Simulation summary

When Ca2PdH4 (space group I4/mmm) is calculated with GGA-PBEsol, the elastic constant C13 is 28.77 GPa, the elastic constant C33 is 102.2 GPa, the elastic constant C44 is 26.21 GPa, the Poisson's ratio (Hill average) is 0.244, the longitudinal speed of sound in a polycrystal is 5.010 km/s and the transverse speed of sound in a polycrystal is 2.914 km/s.

When Ni₂SiO₄ spinel (+0.8% equibiaxial strain in (110)) is calculated with HSE06 hybrid DFT, the lowest optical phonon at the zone centre (negative if imaginary) is 162.1 cm⁻¹.

When AlB₄N₃P₂ (space group R3m, No. 160) (-2% equibiaxial strain in (0001)) is calculated with r²SCANh, the calculated smallest direct gap is 2.058 eV.

We ran HSE06 hybrid DFT on YCu₂In intermetallic (space group Fm3̄m, No. 225) (using the HfCu₂In cell parameters) and found that its density of states within about 0.2 eV of the Fermi level is 0.239 states/eV per atom and its mean Fermi velocity is 8.474 10⁵ m/s.